Q: What does r²SCAN give for a Ga atom (bonded to 5 O at 1.89 to 2.04 Å) (the lower in coupling of 2 such) in am-Ga₂O₃ (defect-free, quenched sample 3) (remark: such values missed their lab check; a learned potential made the glass)?
A: The ⁷¹Ga NMR quadrupolar coupling parameter C_Q is 17.0 MHz and the η (EFG) is 0.29.

Task: estimate the LAK on r2SCAN geometries result for a Ga atom (bonded to 5 O; 3.82 Å from the defect) at an O vacancy (charge +2; the missing O was bonded to 4 In; nearest metals In at 2.4 Å, In at 2.6 Å, In at 2.6 Å, In at 2.7 Å and Ga at 3.8 Å) in amorphous In-Ga-Zn oxide (In:Ga:Zn = 3:2:1) (remark: such values missed their lab check; a learned potential made the glass; the sign means little, as η is near 1).
Answer: ⁷¹Ga NMR quadrupolar coupling parameter C_Q -20.8 MHz

Task: estimate the r²SCAN result for a Ga atom (bonded to 5 O; 3.43 Å from the defect) at interstitial H (charge +1; as a hydroxyl; nearest metals In at 2.7 Å, In at 2.8 Å, In at 2.8 Å, In at 3.0 Å and In at 3.0 Å) in a-InGaO (In:Ga = 3:1) (remark: such values missed their lab check; a learned potential made the glass; includes a lasting rearrangement of the glass; the sign means little, as η is near 1).
Answer: ⁷¹Ga NMR quadrupolar coupling parameter C_Q -15.7 MHz and η (EFG) 0.94

Task: estimate the r²SCAN result for a Ga atom (bonded to 4 O; 3.97 Å from the defect) at an O vacancy (charge 0; the missing O was bonded to 1 Ga and 2 Zn; nearest metals Ga at 1.4 Å, Zn at 1.6 Å, Zn at 2.4 Å, Zn at 3.2 Å and In at 3.5 Å) in reduced-density amorphous InGaZnO₄ (ρ = 5.24 g cm⁻³) (remark: such values missed their lab check; a learned potential made the glass).
Answer: ⁷¹Ga NMR quadrupolar coupling parameter C_Q 24.8 MHz and η (EFG) 0.80

Q: What does r²SCAN give for a Ga atom (bonded to 4 O at 1.80 to 1.87 Å) (the 2nd highest in coupling of 3 such) in a-GaZnO (Ga:Zn = 1:2) (defect-free, quenched sample 2) (remark: such values missed their lab check; a learned potential made the glass)?
A: The ⁷¹Ga NMR quadrupolar coupling parameter C_Q is -9.3 MHz and the η (EFG) is 0.49.

Q: What does r²SCAN give for a Ga atom (bonded to 4 O; 2.56 Å from the defect) at an O vacancy holding two H (charge +2; as one H on metal and a hydroxyl; the missing O was bonded to 3 In and 1 Ga; nearest metals Ga at 1.8 Å, In at 2.3 Å, In at 2.5 Å, In at 2.5 Å and Ga at 3.6 Å) in amorphous multicomponent oxide with In, Ga and Zn cations in a mole ratio of 2:1:2 (remark: such values missed their lab check; a learned potential made the glass)?
A: The ⁷¹Ga NMR quadrupolar coupling parameter C_Q is -27.7 MHz and the η (EFG) is 0.71.

Q: What does r²SCAN give for a Ga atom (bonded to 5 O; 3.00 Å from the defect) at interstitial H (charge -1; as H on metal; nearest metals Ga at 1.7 Å, Zn at 1.8 Å, Zn at 2.7 Å, Ga at 3.0 Å and Ga at 3.1 Å) in amorphous multicomponent oxide with In, Ga and Zn cations in a mole ratio of 2:2:1 (remark: such values missed their lab check; a learned potential made the glass; usually not the lowest form at this charge; the sign means little, as η is near 1)?
A: The ⁷¹Ga NMR quadrupolar coupling parameter C_Q is 14.3 MHz and the η (EFG) is 0.94.

Q: What does LAK on r2SCAN geometries give for a Ga atom (bonded to 4 O; 3.25 Å from the defect) at interstitial H (charge -1; as a hydroxyl; nearest metals Ga at 2.4 Å, In at 2.7 Å, In at 2.8 Å, In at 2.8 Å and In at 3.2 Å) in a-InGaO (In:Ga = 2:1) (remark: such values missed their lab check; a learned potential made the glass; it may ionize in a larger cell; metals trap two of the electrons, and in HSE06 such forms are almost never as stable as charge +1)?
A: The ⁷¹Ga NMR quadrupolar coupling parameter C_Q is 18.8 MHz.

Q: What does HSE06 on r2SCAN geometries give for a Ga atom (bonded to 4 O at 1.84 to 1.87 Å) in a-GaZnO (Ga:Zn = 2:1) (defect-free, quenched sample 1) (remark: such values missed their lab check; a learned potential made the glass)?
A: The ⁷¹Ga NMR quadrupolar coupling parameter C_Q is 20.2 MHz.

Task: estimate the HSE06 on r2SCAN geometries result for a Ga atom (bonded to 4 O and 1 H; to 5 O without the defect; 1.91 Å from the defect) at an O vacancy holding one H (charge -1; as H on metal; the missing O was bonded to 2 In, 1 Ga and 1 Zn; nearest metals Zn at 1.9 Å, Ga at 2.0 Å, In at 2.1 Å, In at 2.4 Å and Ga at 3.4 Å) in amorphous multicomponent oxide with In, Ga and Zn cations in a mole ratio of 3:1:2 (remark: such values missed their lab check; a learned potential made the glass; it may ionize in a larger cell; metals trap two of the electrons, and in HSE06 such forms are almost never as stable as charge +1).
Answer: ⁷¹Ga NMR quadrupolar coupling parameter C_Q 10.1 MHz

Task: estimate the HSE06 on r2SCAN geometries result for a Ga atom (bonded to 5 O at 1.82 to 2.18 Å) in amorphous multicomponent oxide with In, Ga and Zn cations in a mole ratio of 1:2:1 (defect-free, quenched sample 2) (remark: such values missed their lab check; a learned potential made the glass).
Answer: ⁷¹Ga NMR quadrupolar coupling parameter C_Q -31.3 MHz

Q: What does r²SCAN give for a Ga atom (bonded to 4 O; to 6 O without the defect; 3.73 Å from the defect) at an O vacancy (charge +2; the missing O was bonded to 4 In; nearest metals In at 2.1 Å, In at 2.2 Å, In at 2.6 Å, In at 2.9 Å and In at 3.5 Å) in amorphous In-Ga-Zn oxide (In:Ga:Zn = 2:1:1) (remark: such values missed their lab check; a learned potential made the glass)?
A: The ⁷¹Ga NMR quadrupolar coupling parameter C_Q is 14.7 MHz and the η (EFG) is 0.53.